Simulation summary

monoclinic CuHgInTe3 (Cm, monoclinic)
functional: Boltzmann equation in r²SCAN
ratio of coherence conductivity κ_c to total lattice thermal conductivity κ_L at 300 K (BTE with the r2SCAN functional): 3.78 %
mean relative spectral width of the phonon modes at 300 K from Boltzmann transport theory at the r²SCAN level: 3.48 %

orthorhombic BaIn4Se7 (Pmn2_1, orthorhombic)
functional: Boltzmann equation in r²SCAN+rVV10
ratio of coherence conductivity κ_c to total lattice thermal conductivity κ_L at 300 K (BTE with the r2SCAN functional): 31.80 %
lattice thermal conductivity anisotropy ratio κ_max/κ_min at 300 K (BTE, r2SCAN): 1.36
κ_lat along the lowest-conductivity axis (T = 300 K, BTE, r²SCAN): 0.34 W/(m·K)
mean relative spectral width of the phonon modes at 300 K from Boltzmann transport theory at the r²SCAN level: 3.63 %
κ_l,avg (300 K, phonon BTE, r2SCAN): 0.42 W/(m·K)

hexagonal Bi2Si3O9 (P6_3/m, hexagonal)
functional: Boltzmann equation in r²SCAN
ratio of coherence conductivity κ_c to total lattice thermal conductivity κ_L at 300 K (BTE with the r2SCAN functional): 10.88 %
κ_L,max/κ_L,min (r2SCAN, 300 K): 1.12
smallest principal value of the lattice thermal conductivity tensor at 300 K calculated with the r²SCAN functional: 2.49 W/(m·K)
mean relative phonon linewidth at 300 K (r2SCAN): 2.2 %
κ_l,avg (300 K, phonon BTE, r2SCAN): 2.69 W/(m·K)

orthorhombic MgP2 (Pna2_1, orthorhombic)
functional: Boltzmann equation in r²SCAN
ratio of coherence conductivity κ_c to total lattice thermal conductivity κ_L at 300 K (BTE with the r2SCAN functional): 0.98 %
lattice thermal conductivity anisotropy ratio κ_max/κ_min at 300 K (BTE, r2SCAN): 1.38
κ_lat along the lowest-conductivity axis (T = 300 K, BTE, r²SCAN): 10.82 W/(m·K)
mean relative spectral width of the phonon modes at 300 K from Boltzmann transport theory at the r²SCAN level: 0.93 %
average lattice thermal conductivity at 300 K (r2SCAN): 12.57 W/(m·K)